| Formula | Symmetry | Case | Method | Remark | Result |
|---|---|---|---|---|---|
| AgCuNiSn | R-3m | (10-10) surface, 5.0 Å film | r2SCAN meta-GGA | - | γ_surf 0.89 J/m^2 |
| dinickel boride (Ni2B) | Fm-3m | neutral Ni-on-B antisite defect, 24-atom cell | r2SCAN meta-GGA | - | density of electronic states g(E) within roughly 0.4 eV on either side of the Fermi level 0.547 states/eV per atom |
| orthorhombic tungsten monoboride | - | vanadium substituting for W, 1 in 14 | HSE06 hybrid DFT | - | density of electronic states g(E) within roughly 0.4 eV on either side of the Fermi level 0.307 states/eV per atom |
| Sc3SiSe2 | Immm | (100) surface, 7.6 Å film | MS-PBEl | - | work function 3.39 eV |
| Ca2Ni2Zn | Immm | (100) surface, 4.1 Å film | HSE06 hybrid DFT | doubtful | work function 3.10 eV |
| Cd2HgZnTe4 | Amm2 | Sb substituting for Te (next to 2 Cd and 2 Hg), 1 in 16 | r2SCAN meta-GGA | - | unit-cell parameter a 4.499 Å; lattice constant b 9.146 Å; c lattice constant 13.01 Å; mean dopant-site bond length (CN = 4) 2.744 Å; atomic volume change ΔΩ/Ω0 -0.303 % |
| OsGa2 | Fddd | Al substituting for Ga, 1 in 24 | rMS-RPBEl | doubtful: it includes the strain energy of another functional's geometry | energy of substitution -0.57 eV |
| InGa2AlAs4 | C2/m | neutral In-on-Ga antisite defect, 32-atom cell, from the pure elements | DFT (PBEsol) | - | E_form 0.14 eV |
| RhNi4 | I4/m | - | DFT (PBEsol) | - | net magnetic moment μ 0.70 μB per atom |
| HfGeN2O | Cm | C substituting for N (next to 2 Ge and 1 Hf), 1 in 14 | r2SCAN meta-GGA | - | net spin magnetisation per cell 1 μ_B |
| CuInGa3 | P2_1/m | (010) surface, 7.8 Å film | DFT (PBEsol) | - | γ_surf 0.78 J/m^2 |
| YCuSe2 | P21/c | neutral Li interstitial, 32-atom cell, from the pure elements | DFT (PBEsol) | - | E_form 0.15 eV |
| HfZrTiPd4As4 | P1 | neutral Zr interstitial, 33-atom cell, from the pure elements | MACE-MPA-0+D3(BJ) (machine-learned potential) | - | E_form -2.59 eV |
| LiCaBi | Pnma | (100) surface, 15.4 Å film | DFT (PBEsol) | - | conduction band minimum below the vacuum level 2.96 eV |
| Ba7Bi3O2 | I4/mmm | neutral vacant O site, 24-atom cell, from the pure elements | r2SCAN meta-GGA | - | E_form 6.64 eV |
| MgZn3O4 | I4/mmm | (100) surface, 8.5 Å film | HISS | doubtful: it includes the strain energy of another functional's geometry | γ_surf 0.86 J/m^2 |
| Ti2VIr3 | P4/mmm | - | r2SCAN meta-GGA | - | cell volume per atom 14.5 Å3/atom |
| Nb2Mo3 | P4/mmm | (110) surface, 9.0 Å film | HSE06 hybrid DFT | doubtful: it includes the strain energy of another functional's geometry | γ_surf 2.92 J/m^2 |
| Y2GaSi2 | P4/mbm | Sn substituting for Ga, 1 in 6 | HSE06 hybrid DFT | - | density of electronic states g(E) within roughly 0.4 eV on either side of the Fermi level 0.309 states/eV per atom |
| ScTaCo2Bi2 | Pmn2_1 | - | HSE06 hybrid DFT | - | formation energy -0.19 eV per atom |
| Ta11Mo5 | Pm | - | r2SCAN meta-GGA | - | unit-cell parameter a 6.515 Å; lattice constant b 6.472 Å; c lattice constant 6.519 Å |
| Sr2RuH6 | Fm-3m | (110) surface, 10.6 Å film | HISS | - | calculated lowest direct band-gap energy E_dir 3.508 eV |
| CdZn2S2Te | P3m1 | (11-20) surface, 4.1 Å film | SG4 | - | calculated band gap 2.42 eV |
| Mg3La4Y | P4/mmm | (110) surface, 13.6 Å film | HSE06 hybrid DFT | - | density of electronic states g(E) within roughly 0.2 eV on either side of the Fermi level 1.033 states/eV per atom |
| VB2F8 | C2/m | O substituting for F (site 3 of 3), 12.5% O | r²SCAN+D3(BJ) | - | net spin magnetisation per cell 2 μ_B; highest spin magnetic moment among all atomic sites 1.581 μ_B |
| PtZnIn | F-43m | (110) surface, 4.3 Å film | r2SCAN meta-GGA | - | density of electronic states g(E) within roughly 0.2 eV on either side of the Fermi level 0.325 states/eV per atom |
| As2SO | P-1 | - | SCAN+rVV10 | - | cell volume per atom 20.7 Å3/atom |
| Zr3IrGa5 | P-62m | (10-10) surface, 5.7 Å film | PET-OMat-S (machine-learned potential) | - | γ_surf 1.42 J/m^2 |
| TlIn2WO3F3 | R3 | - | r²SCANh | doubtful: it includes the strain energy of another functional's geometry | alloy formation enthalpy from the R3 parent compounds Tl3WO3F3 and In3WO3F3 0.767 meV/atom |
| NbBC | P-6m2 | - | PET-OMAD-S (machine-learned potential) | - | formation energy -0.30 eV per atom |
| Hf2ZrTiN4 | R-3m | - | HSE06 hybrid DFT | - | density of electronic states g(E) within roughly 0.4 eV on either side of the Fermi level 0.275 states/eV per atom |
| La2PdAs | Cmcm | (001) surface, 4.4 Å film | HSE06 hybrid DFT | - | work function 2.72 eV |